DFT results

formula & space group & system & theory & total energy with respect to the P3m1 configuration with 33% unlike-atom pairs [meV per atom] \\
\hline
ordered Ga$_{0.5}$Al$_{0.5}$N & P3m1 & P3m1 order with 50% unlike pairs & DFT (PBE) & 0.768 \\